DFT results

Q: What does hybrid DFT (HSE06) give for triclinic ZnCd3Ge4N8 in No. 1?
A: The volumetric mass density is 6.594 g/cm3, the mean nearest-neighbour (NN) spacing is 1.935 Å, the length of lattice vector a is 5.361 Å, the b-axis lattice constant is 5.583 Å, the c is 6.776 Å and the mean separation ⟨d⟩ between zinc and its 4 closest neighbors is 2.104 Å.

Q: What does DFT (r2SCAN) give for tetragonal Sc6Ir3RhSn2 in No. 107?
A: The volumetric mass density is 8.738 g/cm3, the mean nearest-neighbour (NN) spacing is 2.835 Å, the length of lattice vector a is 4.461 Å, the c is 22.67 Å, the mean separation ⟨d⟩ between iridium and its 13 closest neighbors is 2.948 Å and the mean separation ⟨d⟩ between rhodium and its 13 closest neighbors is 2.945 Å.

Task: estimate the DFT (r2SCAN) result for Co2CuAgAl4 in C222.
Answer: volumetric mass density 6.380 g/cm3, mean nearest-neighbour (NN) spacing 2.492 Å, length of lattice vector a 5.076 Å, b-axis lattice constant 7.964 Å, c 5.115 Å and mean separation ⟨d⟩ between copper and its 8 closest neighbors 2.552 Å

Task: estimate the DFT (PBEsol) result for rhombohedral Sr2BiSbO6 in No. 146.
Answer: volumetric mass density 6.445 g/cm3, mean nearest-neighbour (NN) spacing 2.139 Å, length of lattice vector a 5.877 Å, c 15.56 Å, mean separation ⟨d⟩ between bismuth and its 6 closest neighbors 2.393 Å and mean separation ⟨d⟩ between antimony and its 6 closest neighbors 2.018 Å

Task: estimate the hybrid DFT (HSE06) result for monoclinic InAl3GaP3As2 in No. 8.
Answer: volumetric mass density 3.776 g/cm3, mean nearest-neighbour (NN) spacing 2.397 Å, length of lattice vector a 20.68 Å, b-axis lattice constant 3.981 Å, c 5.644 Å and cell angle beta (conventional cell) 105.8 °

Task: estimate the hybrid DFT (HSE06) result for orthorhombic BaLu2NiO5 in No. 71.
Answer: volumetric mass density 8.706 g/cm3, mean nearest-neighbour (NN) spacing 2.188 Å, length of lattice vector a 3.741 Å, b-axis lattice constant 5.690 Å, c 11.22 Å and mean separation ⟨d⟩ between lutetium and its 7 closest neighbors 2.321 Å

Q: What does DFT (r2SCAN) give for monoclinic Sc3Au2AlZn3 in No. 8?
A: The volumetric mass density is 7.824 g/cm3, the mean nearest-neighbour (NN) spacing is 2.658 Å, the length of lattice vector a is 9.909 Å, the b-axis lattice constant is 4.389 Å, the c is 8.314 Å and the cell angle beta (conventional cell) is 118.0 °.

Q: What does DFT (r2SCAN) give for monoclinic Y4Si3Ge3 in No. 8?
A: The volumetric mass density is 5.198 g/cm3, the mean nearest-neighbour (NN) spacing is 2.686 Å, the length of lattice vector a is 7.412 Å, the b-axis lattice constant is 8.375 Å, the c is 7.413 Å and the cell angle beta (conventional cell) is 114.0 °.

Q: What does DFT (PBEsol) give for monoclinic MgZnPb4Sn2Se4S4 in No. 6?
A: The volumetric mass density is 6.775 g/cm3, the mean nearest-neighbour (NN) spacing is 2.703 Å, the length of lattice vector a is 7.154 Å, the b-axis lattice constant is 4.094 Å, the c is 13.67 Å and the cell angle beta (conventional cell) is 101.5 °.

Q: What does hybrid DFT (HSE06) give for triclinic Cd2SiGeP3As in No. 1?
A: The volumetric mass density is 4.555 g/cm3, the mean nearest-neighbour (NN) spacing is 2.353 Å, the length of lattice vector a is 5.761 Å, the b-axis lattice constant is 5.801 Å, the c is 6.736 Å and the mean separation ⟨d⟩ between silicon and its 4 closest neighbors is 2.279 Å.

Q: What does DFT (r2SCAN) give for orthorhombic TiV3Ru2Si4 in No. 38?
A: The volumetric mass density is 6.308 g/cm3, the mean nearest-neighbour (NN) spacing is 2.418 Å, the length of lattice vector a is 3.620 Å, the b-axis lattice constant is 8.588 Å, the c is 8.724 Å and the mean separation ⟨d⟩ between titanium and its 15 closest neighbors is 2.867 Å.

Task: estimate the DFT (r2SCAN) result for triclinic CuAg3Sn2S4Se2 in No. 1.
Answer: volumetric mass density 5.187 g/cm3, mean nearest-neighbour (NN) spacing 2.410 Å, length of lattice vector a 6.778 Å, b-axis lattice constant 7.004 Å, c 7.070 Å and mean separation ⟨d⟩ between silver and its 4 closest neighbors 2.586 Å

Task: estimate the DFT (r2SCAN) result for Hf3ZrTi4Al6 in Imm2.
Answer: volumetric mass density 6.590 g/cm3, mean nearest-neighbour (NN) spacing 2.672 Å, length of lattice vector a 5.250 Å, b-axis lattice constant 10.34 Å, c 9.096 Å and mean separation ⟨d⟩ between hafnium and its 15 closest neighbors 3.109 Å

Task: estimate the DFT (r2SCAN) result for hexagonal Hf3Cu4SiGe in No. 174.
Answer: volumetric mass density 10.86 g/cm3, mean nearest-neighbour (NN) spacing 2.483 Å, length of lattice vector a 6.294 Å, c 3.968 Å, mean separation ⟨d⟩ between silicon and its 3 closest neighbors 2.397 Å and mean separation ⟨d⟩ between germanium and its 3 closest neighbors 2.468 Å

Task: estimate the DFT (r2SCAN) result for Sc3PdGaSn in I4/mmm.
Answer: volumetric mass density 5.985 g/cm3, mean nearest-neighbour (NN) spacing 2.937 Å, length of lattice vector a 4.594 Å, c 22.60 Å, mean separation ⟨d⟩ between gallium and its 14 closest neighbors 3.212 Å and mean separation ⟨d⟩ between tin and its 14 closest neighbors 3.213 Å

Q: What does DFT (r2SCAN) give for HfTi3Ni2Si4 in Amm2?
A: The volumetric mass density is 6.459 g/cm3, the mean nearest-neighbour (NN) spacing is 2.411 Å, the length of lattice vector a is 3.921 Å, the b-axis lattice constant is 8.406 Å, the c is 8.607 Å and the mean separation ⟨d⟩ between titanium and its 15 closest neighbors is 2.883 Å.